Computed values

Q: What does ωB97M-V//ωB97X-D3(BJ) give for the gas-phase dissociative ionization e⁻ + SiHEt → SiH + C2H5⁺ + 2 e⁻ (remark: not checked against measurements)?
A: The thermodynamic threshold (T = 0 K) is 11.00 eV.

Q: What does RPBE//r2SCAN+rVV10 give for the reaction Hf* + 4 F* → Hf vacancy + HfF4(g) at a top Hf atom (originally bonded to 6 F) on non-crystalline HfOF2 (1.39 nm² cell) (remark: not checked against measurements; one site of one small amorphous model)?
A: The E_des of the etch product is 0.77 eV.

Q: What does DD-RSH-CAM give for C at the O position in ZnO (zinc oxide)?
A: The dNN(C–O) at q = +4 is 1.13 Å, the off-center distance of the C dopant, charge state +4 is 1.96 Å, the dNN(C–O) at q = +3 is 1.19 Å, the off-center distance of the C dopant, charge state +3 is 1.42 Å, the dNN(C–O) at q = +2 is 1.30 Å and the off-center distance of the C dopant, charge state +2 is 1.32 Å.

Q: What does r2SCAN+rVV10//rev-vdW-DF2 give for TaF2 on N-terminated ε-TaN(10-11) (remark: the same calculation in rev-vdW-DF2 missed its lab check)?
A: The formation energy E_f with respect to solid tantalum and gaseous HF and H2 is -3.94 eV.

Task: estimate the B2GP-PLYP-D3(BJ)//ωB97X-D3(BJ) result for the gas-phase ion-pair formation e⁻ + n-C3F7OCH3 → n-C3F7⁻ + OCH3⁺ (rearranged) + e⁻ (parent molecule: heptafluoropropyl methyl ether) (remark: not checked against measurements).
Answer: thermodynamic threshold (T = 0 K) 9.45 eV

Task: estimate the LAK result for bcc calcium (remark: not checked against measurements; the lattice has imaginary phonons at 295 K in one or more functionals).
Answer: resistivity–mean free path product, constant-λ approximation 10.7 ×10⁻¹⁶ Ω m²

Q: What does TASK give for A15 Mo3Sn in Pm-3n (remark: not checked against measurements)?
A: The G/A (ballistic) across (001) is 0.776 ×10¹⁵ S/m², the G/A (ballistic) across (110) is 0.757 ×10¹⁵ S/m², the G/A (ballistic) across (111) is 0.757 ×10¹⁵ S/m² and the orientation-averaged ballistic conductance per unit area is 0.764 ×10¹⁵ S/m².

Q: What does B3LYP-D4/C-PCM with no outer waters give for [Ni(SO4)(H2O)5] in aqueous solution (octahedral, triplet, ligand bound by 1 sulfuryl O; ligand, in any protonation state: sulfate)?
A: The maximum harmonic frequency ω_max is 3825 cm^-1.